HSE06 predicts that Sr3MgO (Pm-3m) has a density of states within about 0.4 eV of the Fermi level of 0.512 states/eV per atom. r²SCAN gives S at the O position (SO) in Ba1 La1 O1 (P4/nmm) (1 in 8) a density of states within about 0.4 eV of the Fermi level of 1.140 states/eV per atom.